Simulation summary

Calculations on neutral N(i) in CsCl-type CaPd (Pm-3m, no. 221) (32-atom cell) with r2SCAN+SOC yield a density of states within about 0.4 eV of the Fermi level of 0.338 states/eV per atom.
Calculations on Fe2Co3Ni3 (P-4m2, no. 115) with GGA-PBEsol yield a density of states within about 0.4 eV of the Fermi level of 0.929 states/eV per atom, a spin polarisation near the Fermi level of -37.06 % and a largest spin moment on one atom of 2.686 μB.
Calculations on neutral V(Co) (next to 1 Co and 7 Sn) in Co3Sn4 (R-3m, no. 166) (28-atom cell) with GGA-PBEsol yield a density of states within about 0.4 eV of the Fermi level of 0.828 states/eV per atom, a spin polarisation near the Fermi level of -17.09 %, a net spin moment of the cell of 2.594 μB and a largest spin moment on one atom of 0.626 μB.
Calculations on MnPd5Bi (P4/mmm) with r2SCAN meta-GGA yield a density of states within about 0.4 eV of the Fermi level of 0.421 states/eV per atom, a spin polarisation near the Fermi level of 9.15 % and a largest spin moment on one atom of 4.322 μB.
Calculations on Cu substituting for Au in SrMgAu2Ge2 (C2/m) (1 in 8) with vdW-DF2 yield a density of states within about 0.4 eV of the Fermi level of 0.397 states/eV per atom.
Calculations on Y substituting for La in La2Au2Ga (P4/mbm) (1 in 12) with GGA-PBEsol yield a density of states within about 0.4 eV of the Fermi level of 0.695 states/eV per atom.
With r2SCAN meta-GGA, we obtain for neutral V(Au) in Sr2Au (Pnnm, no. 58) (24-atom cell) a density of states within about 0.4 eV of the Fermi level of 0.702 states/eV per atom.
Calculations on neutral V(Hf) (11-fold site) in Hf6CuAs2 (P31m, no. 157) (27-atom cell) with r2SCAN meta-GGA yield a density of states within about 0.4 eV of the Fermi level of 0.721 states/eV per atom.
Calculations on As(Si) in Hf2PdSi2 (Immm, no. 71) (1 in 16) with r2SCAN meta-GGA yield a density of states within about 0.4 eV of the Fermi level of 0.477 states/eV per atom.
With GGA-PBEsol, we obtain for Na(Ca) in Ba2CaBiO6 (R-3, no. 148) (1 in 4) a density of states within about 0.4 eV of the Fermi level of 0.890 states/eV per atom.
Calculations on Sc4Mn4SiGe3 (Pm, no. 6) with HISS (remark: not the ground state) yield a density of states within about 0.4 eV of the Fermi level of 0.333 states/eV per atom, a spin polarisation near the Fermi level of -64.69 % and a largest spin moment on one atom of 4.229 μB.
Calculations on neutral P(Fe) (11-fold site) in ZrFe6P4 (P-6m2, no. 187) (33-atom cell) with r2SCAN-L yield a density of states within about 0.4 eV of the Fermi level of 0.578 states/eV per atom.
With HSE06 hybrid DFT, we obtain for Mg substituting for In in InGa3 (P4mm) (1 in 8) (remark: doubtful) a density of states within about 0.4 eV of the Fermi level of 0.355 states/eV per atom.
Calculations on NbW2Mo2S10 (Cm) with r2SCAN meta-GGA yield a density of states within about 0.4 eV of the Fermi level of 0.228 states/eV per atom.
Calculations on Mg2Ga9Al (P4/mmm, no. 123) with GGA-PBEsol yield a density of states within about 0.4 eV of the Fermi level of 0.377 states/eV per atom.
With GGA-PBEsol, we obtain for Au5Ag6Ga (Immm, no. 71) a density of states within about 0.4 eV of the Fermi level of 0.273 states/eV per atom.